First-principles data

| formula | space group | system | method | remark | result |
|---|---|---|---|---|---|
| corundum-type Ga$_2$O$_3$ | - | W$_{\mathrm{Ga}}$ defect, 1 in 16 | rev-vdW-DF2 | - | net spin moment of the cell 2.926 μB; largest spin moment on one atom 2.130 μB |
| cubic AuCu$_4$In | #216 | neutral V$_{\mathrm{Cu}}$ defect, 24-atom cell | optB86b-vdW | - | density of states within about 0.4 eV of the Fermi level 0.331 states/eV per atom |
| monoclinic In$_4$Al$_3$P$_4$As$_3$ | #8 | Ge$_{\mathrm{P}}$ defect (site 3 of 4), 1 in 12 | MGGAC | doubtful | net spin moment of the cell 0.163 μB; largest spin moment on one atom 0.020 μB |
| hexagonal Mg$_{14}$GaSn | #187 | - | LDA | - | density of states within about 0.4 eV of the Fermi level 0.374 states/eV per atom |
| rhombohedral Au$_6$Si | #148 | - | GGA-PBEsol | - | density of states within about 0.4 eV of the Fermi level 0.291 states/eV per atom |
| Ca4MgTeS4 | Immm | - | HSE | doubtful: it includes the strain energy of another functional's geometry | energy of formation -2.0 eV per atom |
| rhombohedral Mg$_2$RhAl$_3$ | #166 | - | HSE | - | density of states within about 0.4 eV of the Fermi level 0.276 states/eV per atom; shear modulus (Hill average) 63.03 GPa; Young's modulus (Hill average) 155.8 GPa; elastic constant C11 166.2 GPa; elastic constant C12 54.76 GPa; elastic constant C13 55.88 GPa |
| RbInP | C2/m | neutral F interstitial, 36-atom cell, from the pure elements | SevenNet-0 (machine-learned potential) | - | defect formation energy -3.6 eV |
| GdS2 | P21/c | - | GGA-PBEsol | - | largest spin moment on one atom 6.922 μB |
| cubic Zr$_4$Rh$_4$Sb$_3$As | #215 | - | LDA | - | hole mass (harmonic mean over directions) 0.414 m_e |
| rhombohedral MgSc$_2$Hf | #166 | - | SevenNet-0 (machine-learned potential) | - | energy of formation 0.0 eV per atom |
| Ca2Ni3As4 | P4mm | Ge substituting for As (5-fold site), 1 in 16 | LDA | doubtful: it includes the strain energy of another functional's geometry | substitution energy 0.5 eV |
| VO2 | P-1 | (010) surface, 15.0 Å film | GGA-PBEsol | - | density of states within about 0.2 eV of the Fermi level 0.418 states/eV per atom; spin polarisation near the Fermi level 94.82 %; largest spin moment on one atom 1.283 μB |
| MnFePtNi3 | P4mm | - | HSE | - | net moment 1.6 μB per atom |
| hexagonal Sc$_3$RhNi$_2$Sn$_3$ (10$\bar{1}$0) | #189 | 6.3 Å film | r2SCAN+rVV10 | - | work function 3.8 eV |
| orthorhombic ScZr$_7$ (010) | #71 | 9.8 Å film | r²SCAN | - | mean distance to the nearest neighbour 2.916 Å; distance between the film's outermost nuclei 9.163 Å; shortest distance between two atoms 2.833 Å |
| monoclinic Zr$_2$N$_2$O (001) | #12 | 13.4 Å film | GGA-PBEsol | - | work function 2.6 eV |
| orthorhombic ScNbAs | #69 | - | GGA-PBEsol | - | density of states within about 0.4 eV of the Fermi level 0.658 states/eV per atom |
| Ti2CrCN2 | I4mm | neutral Cr vacancy, 30-atom cell, from the pure elements | HSE | not the ground state; doubtful: it includes the strain energy of another functional's geometry | defect formation energy 1.9 eV |
| tetragonal MgAg$_2$TiSe$_4$ (100) | #82 | 8.9 Å film | HISS | - | calculated smallest direct gap 2.328 eV |
| tetragonal MnFe$_3$Ni (110) | #107 | 5.9 Å film | HSE | - | calculated band gap 0.0 eV |
| tetragonal MgPd$_7$As$_2$Te$_2$ | #139 | Si$_{\mathrm{As}}$ defect, 1 in 4 | r2SCAN+SOC | - | density of states within about 0.4 eV of the Fermi level 0.402 states/eV per atom |
| orthorhombic HfTa$_3$C$_4$ | #65 | neutral V$_{\mathrm{Ta}}$ defect (site 1 of 2), 32-atom cell, from the pure elements | HSE | doubtful: it includes the strain energy of another functional's geometry | defect formation energy 5.0 eV |
| monoclinic La$_6$CO$_5$ (010) | #12 | 5.5 Å film | r2SCAN+D3(BJ)-ATM | - | surface energy 1.4 J/m² |